Simulation summary

Task: estimate the r2SCAN result for MnRh2Ir5 (space group I4/mmm).
Answer: elastic stiffness C11 488 GPa, elastic stiffness C12 227 GPa, elastic stiffness C13 208 GPa, elastic stiffness C33 487 GPa, elastic stiffness C44 218 GPa and elastic stiffness C66 225 GPa

Q: What does r²SCAN+rVV10 give for Rb2CuTaSe4 (space group Fddd)?
A: The splitting of the top two valence bands is 0.00 eV.

Task: estimate the r²SCAN+rVV10 result for hexagonal Ba3MoN3 (space group P63/m).
Answer: number of electrons per f.u. not assigned to any atom 0.20

Q: What does r²SCAN+U shifted to the HSE06 gap give for La2NiScO6 (space group P21/c)?
A: The refractive index in the long-wavelength limit is 2.23, the high-frequency dielectric constant is 4.96, the refractive index at 589 nm is 2.34, the birefringence Δn at long wavelengths is 0.223, the birefringence Δn at 589 nm is 0.318 and the direct-transition absorption onset at α = 1 × 10⁴ cm⁻¹ is 2.68 eV.